DFT results

* Ti3W3Ge2Si [P-62m]: DFT-PBEsol volume 15.2 Å3/atom
* Au2AgZn [P4/mmm], at 4 GPa: DFT-r2SCAN lowest optical phonon frequency at Γ (imaginary shown as negative) 64.36 cm^-1
* Zr3Pd2Zn [P4mm]: MACE-MPA-0 (machine-learned potential) (remark: without LO-TO splitting) highest optical phonon frequency at Γ 212 cm^-1
* PtAl4Si [P4/mmm]: mBEEF formation energy per atom -0.53 eV/atom
* CuIn2AsS2 [I-4m2]: PET-OMAD-S (machine-learned potential) formation energy per atom -0.38 eV/atom
* InBN2 [P-4m2]: DFT-PBEsol (remark: doubtful) one-third of the trace of the high-frequency dielectric tensor 8.510, orientation-averaged phonon thermal conductivity at 300 K 38.43 W/(m K), lattice contribution to the thermal conductivity normal to the c axis at 300 K 41.19 W/(m K), average lattice thermal conductivity of the isotopically pure crystal at 300 K 38.76 W/(m K), direction-averaged n(0) 2.917
* ScAuGe [P6_3mc], +1% [11-20] uniaxial strain, lateral dimensions fixed: DFT-PBEsol electronic DOS in a window of about ±0.2 eV centered on the Fermi energy 0.307 states/eV per atom, strain energy per atom 1.129 meV/atom, σ_uniaxial (tensile > 0) 1.968 GPa
* RbO2Cl [Cmcm], (001) plane strained biaxially by +0.5%: DFT-r2SCAN a 6.381 Å, b lattice parameter 6.494 Å, c lattice constant 7.781 Å, ρ_calc 3.150 g/cc, mean NN distance 1.919 Å, shortest bond length from O to its first coordination sphere 1.573 Å